Calculated properties

Task: estimate the HSE06 on r2SCAN+rVV10 geometries result for AbC AcB-stacked ZrSSe on ZrSe2, with ZrSSe ordered Se-Zr-S from the bottom (site letters run upward, cations lowercase and anions uppercase, layers constrained to equal in-plane lattice constants) (remark: not checked against measurements).
Answer: computed band gap Eg 1.07 eV

Task: estimate the result of a mean-field microkinetic model on rev-vdW-DF2 (worse than guessing on published processes) for thermal ALD MoSi2 from MoI4 + Si2H6 (in that order) on Mo/Si-terminated tetragonal MoSi2(110) (doses: 10 Pa for 2 s then 100 Pa for 10 s, with 5 s purges) (remark: this model missed its lab check; growth from the precursor alone may be false; some by-products' volatility is assumed; rests on which adsorbates are assumed to crowd each other; near this end, the outcome rests on a by-product's vapour pressure, which is very unsure).
Answer: upper bound of the ALD temperature window, 50–400 °C scan 400 °C

Task: estimate the LAK with a full core hole on r2SCAN geometries result for an O atom (neighbours Ga at 1.87 Å (which has 4 O), Ga at 1.88 Å (5 O), Ga at 1.89 Å (4 O); 2.45 Å from the defect) at an O vacancy (charge 0; the missing O was bonded to 2 Ga and 1 Zn; nearest metals Ga at 1.3 Å, Zn at 1.8 Å, Ga at 2.4 Å, Ga at 2.9 Å and Zn at 3.5 Å) in amorphous Ga-Zn oxide (Ga:Zn = 5:1) (1 eV broadening, energy scale calibrated to ZnO's measured peak) (remark: not checked against measurements; a learned potential made the glass).
Answer: O K-edge absorption cross section at the 1st of 2 peaks 1.35 Mb and O K-edge XAS peak cross-section (peak 2 of 2) 0.76 Mb

Task: estimate the TASK on r2SCAN geometries result for P-doped SnO2 (P42/mnm, 2.08% of Sn sites substituted, 5.7×10²⁰ cm⁻³) (without spin-orbit coupling, periodic arrangement of neutral dopant atoms, undoped bulk r2SCAN cell dimensions) (remark: not checked against measurements).
Answer: free-electron density normalized to the dopant density (n/N_dop) 1

Q: What does DFT-PBEsol give for Rh on Ag's site at the 1/2⟨110⟩ edge dislocation in Ag [Fm-3m] (Burgers vector 1/2⟨110⟩, line along ⟨112⟩, glide plane (111), one defect per 9.9 Å of line)?
A: The nearest-neighbor distance of Rh at the dislocation core is 2.76 Å, the net charge of Rh at the dislocation core from Löwdin population analysis is -0.34 e, the distance r from the core center, most stable site is 6.4 Å and the percentage excess in Voronoi volume at its preferred site in the pristine core is -2.1 %.

Q: What does DFT-PBEsol give for the band of the Si-O stretch of OH bonded to Si (mixed with the bend of OH bonded to Si; motion of the slab's own bonds; the lower in wavenumber of 2 such; 2 modes per cell) at the reacting site before the step O-H* + Ir(MeCp)(chd) → O-Ir(chd)* + MeCpH (chd = 1,3-cyclohexadiene) on α-cristobalite SiO2(101) with 4.9 single silanols per nm² (1.6 nm² cell) (remark: not checked against measurements)?
A: The infrared intensity I⊥ (per cell, field perpendicular to the surface plane) is 180 km/mol.

Q: What does DFT-PBEsol give for the band of the twist of NH2 bonded to Hf and Si (mixed with the rock of NH2 bonded to Hf and Si; the lower in wavenumber of 2 such; one mode per cell) at the reacting site before the step N-H* + N-Hf(NH2)3* → (N)2Hf(NH2)2* + NH3 (earlier: HfCl4 binds at N-H and loses Cl as HCl, then NH3 replaces the grafted group's Cl with NH2, releasing HCl (three times)) on β-phase Si3N4 (0001) surface with areal densities of 6.0 NH2/nm² and 6.0 NH/nm² (1.5 nm² per periodic cell) (remark: not checked against measurements)?
A: The infrared intensity I⊥ (per cell, field perpendicular to the surface plane) is 14 km/mol.

Q: What does transition-state theory with Eckart tunneling on ωB97M-V//ωB97X-D3(BJ) give for the gas-phase reaction Ru(dmpd)2 + SiH(NH2)3 → RuH(dmpd) + Si(NH2)3(CH(C(CH2)(CH3))2) (second reactant: a molecular model of a hydride on nitride; surface modeled: silicon nitride; dmpd: 2,4-dimethylpentadienyl) (remark: not checked against measurements; another of the model's groups binds in the highest saddle, which may lie too low)?
A: The base-10 logarithm of the limiting high-pressure rate constant k∞ in cm³ molecule⁻¹ s⁻¹ at 100 °C is -39.7, the base-10 logarithm of the limiting high-pressure rate constant k∞ in cm³ molecule⁻¹ s⁻¹ at 200 °C is -33.3, the base-10 logarithm of the limiting high-pressure rate constant k∞ in cm³ molecule⁻¹ s⁻¹ at 300 °C is -30.1 and the base-10 logarithm of the limiting high-pressure rate constant k∞ in cm³ molecule⁻¹ s⁻¹ at 400 °C is -28.0.